compound & case & theory & remark & energy required for desorption of the etch product [eV] \\
\hline
chlorinated monoclinic HfO2(-111), with 9.2 Cl per nm² & reaction Hf(OiPr)2* + 2 Cl* → Hf vacancy + HfCl2(OiPr)2(g) at a top Hf atom (originally bonded to 4 O and 3 Cl), 1.31 nm² cell & r²SCAN+rVV10 & not checked against measurements; includes the strain of a crowded layer; may include a rearrangement of the surface & 2.14 \\